[G0W0@HSE06] hexagonal NaAgF2 (P63/mmc): min. E_g^dir (G0W0, HSE06 start) = 5.72 eV, E_g^dir − E_g (HSE06+G0W0) = 0.39 eV
[G0W0@HSE06] tetragonal As2O5 (P41212), start: HSE06: min. E_g^dir (G0W0, HSE06 start) = 5.14 eV, E_g^dir − E_g (HSE06+G0W0) = 0.00 eV
[G0W0@HSE06] BePdW2O8 (P42/m), start: HSE06: min. E_g^dir (G0W0, HSE06 start) = 5.07 eV, E_g^dir − E_g (HSE06+G0W0) = 0.00 eV
[G0W0@HSE06] monoclinic Na15Sn4ReO18F2 (P2), start: HSE06: min. E_g^dir (G0W0, HSE06 start) = 3.35 eV, E_g^dir − E_g (HSE06+G0W0) = 0.01 eV
[G0W0@HSE06] monoclinic Na5Cd4ReO10 (C2/m), start: HSE06: min. E_g^dir (G0W0, HSE06 start) = 3.16 eV, E_g^dir − E_g (HSE06+G0W0) = 0.16 eV
[G0W0@HSE06] orthorhombic Rb3SeS2 (Immm), start: HSE06: min. E_g^dir (G0W0, HSE06 start) = 4.18 eV, E_g^dir − E_g (HSE06+G0W0) = 0.24 eV
[G0W0@HSE06] trigonal KTlBiF6 (P3): min. E_g^dir (G0W0, HSE06 start) = 5.82 eV, E_g^dir − E_g (HSE06+G0W0) = 0.39 eV
[G0W0@HSE06] Rb4WS5 (P21), start: HSE06: min. E_g^dir (G0W0, HSE06 start) = 2.56 eV, E_g^dir − E_g (HSE06+G0W0) = 0.08 eV